Simulation summary

ZrN (Fm-3m), Hf migration by the vacancy mechanism, on Zr's site, paired with a vacancy of Zr by PBEsol on r2SCAN geometries (remark: not checked against measurements; activation energies built on it missed their lab check) → migration barrier (in all three dimensions) 4.70 eV, top of the highest hop in which the guest moves (above the lowest guest-vacancy pair) 4.70 eV
NiSi$_2$ (Fm$\bar{3}$m), Ta hopping between interstitial positions by optB86b-vdW on r2SCAN geometries (remark: not checked against measurements; a lower path may be missing) → migration barrier (in all three dimensions) 4.83 eV, solution energy at the highest saddle (against bulk Ta) 5.25 eV